Simulation summary

| compound | space group | case | functional | remark | result |
|---|---|---|---|---|---|
| Ag3LaZn2 | P63/mmc, no. 194 | (10-10) face, 7.9 Å thick film | r2SCAN | doubtful: the cells may differ in a second way, such as a distortion that only some of them made, so their differences needn't come from the stated change | density of states within about 0.2 eV of the Fermi level 0.419 states/eV per atom |
| Ag2AlCo3 | C2/m, no. 12 | - | PBEsol | - | density of states within about 0.2 eV of the Fermi level 0.867 states/eV per atom; spin polarisation near the Fermi level -58.67 %; largest spin moment on one atom 1.696 μB |
| Ag4Sc | I4/m, no. 87 | (110) face, 13.8 Å thick film | PBEsol | - | density of states within about 0.2 eV of the Fermi level 0.559 states/eV per atom |
| InPdPtZr | F-43m, no. 216 | - | HSE06 | - | density of states within about 0.2 eV of the Fermi level 0.504 states/eV per atom; mean Fermi velocity 5.275 10⁵ m/s |
| AuAgCuIn3 | C2/m | (110) surface, 14.1 Å film | r2SCAN+SOC | - | density of states within about 0.2 eV of the Fermi level 0.338 states/eV per atom |
| CoFe2Pt | I-4m2, no. 119 | (100) face, 3.6 Å thick film | HISS | doubtful: the cells may be in different spin or electronic states, so their differences needn't come from the stated change | density of states within about 0.2 eV of the Fermi level 0.219 states/eV per atom; spin polarisation near the Fermi level 5.49 %; largest spin moment on one atom 3.459 μB |
| AuPtSn2Sr | P4/nmm, no. 129 | - | HSE06 | doubtful | density of states within about 0.2 eV of the Fermi level 0.304 states/eV per atom |
| CN2Ti2V | I4/mmm, no. 139 | (001) face, 12.7 Å thick film | HISS | - | density of states within about 0.2 eV of the Fermi level 0.338 states/eV per atom |
| CMo2 | Pnnm, no. 58 | (010) face, 5.2 Å thick film | r2SCAN | - | density of states within about 0.2 eV of the Fermi level 0.853 states/eV per atom |
| Cu2RhSc3 | - | (10-10)-oriented film, thickness ≈ 8 Å, indexed as {211} in the underlying cubic cell, Ni substituted for the outermost Cu | HSE06 | - | density of states within about 0.2 eV of the Fermi level 0.619 states/eV per atom |
| PdSbSr | I41md, no. 109 | (100) face, 4.5 Å thick film | TASK | doubtful | density of states within about 0.2 eV of the Fermi level 0.417 states/eV per atom |
| Y5Zn | P4/mmm | (110) surface, 7.5 Å film | PBEsol | - | density of states within about 0.2 eV of the Fermi level 1.768 states/eV per atom |
| MgTi2Mo | P4/mmm | (110) surface, 6.8 Å film | r2SCAN+rVV10 | - | density of states within about 0.2 eV of the Fermi level 1.338 states/eV per atom |
| O2Tb2Te | I4/mmm, no. 139 | - | PBEsol+SOC | - | density of states within about 0.2 eV of the Fermi level 2.698 states/eV per atom; largest spin moment on one atom 5.720 μB; largest orbital moment on one atom, in size 1.773 μB |
| Ba2GaPt | R3m, no. 160 | (11-20) face, 4.5 Å thick film | r2SCAN | - | density of states within about 0.2 eV of the Fermi level 0.655 states/eV per atom |
| AlTa3 | - | (010)-oriented film, thickness ≈ 10 Å, indices referred to the ordered cell, Ga substituted for the outermost Al | PBEsol | - | density of states within about 0.2 eV of the Fermi level 0.845 states/eV per atom |
| ordered Ga2S1.5Te1.5 | Cm, no. 8 | - | r2SCAN+D3(BJ) | - | density of states within about 0.2 eV of the Fermi level 0.181 states/eV per atom |
| RuTi3 | Immm, no. 71 | - | r2SCAN+rVV10 | - | density of states within about 0.2 eV of the Fermi level 0.998 states/eV per atom; mean Fermi velocity 2.766 10⁵ m/s |
| CoNi5Rh4 | C2/m, no. 12 | - | r2SCAN+rVV10 | - | density of states within about 0.2 eV of the Fermi level 0.899 states/eV per atom; spin polarisation near the Fermi level -50.50 %; largest spin moment on one atom 2.195 μB |
| Al2PtYZn | I4mm, no. 107 | (100) face, 6.1 Å thick film | HSE06 | doubtful | density of states within about 0.2 eV of the Fermi level 0.548 states/eV per atom |
| Al2SiZr | I4/mmm, no. 139 | (100) face, 5.7 Å thick film | HSE06 | doubtful | density of states within about 0.2 eV of the Fermi level 0.355 states/eV per atom |
| Ba5Ga | P4/mmm, no. 123 | (110) face, 8.8 Å thick film | r2SCAN | - | density of states within about 0.2 eV of the Fermi level 1.472 states/eV per atom |
| Al2Au5Zn2 | C2/m, no. 12 | (010) face, 6.5 Å thick film | r2SCAN | - | density of states within about 0.2 eV of the Fermi level 0.318 states/eV per atom |
| RaCd2Sb2 | P-3m1 | - | r2SCAN+SOC | - | density of states within about 0.2 eV of the Fermi level 0.020 states/eV per atom |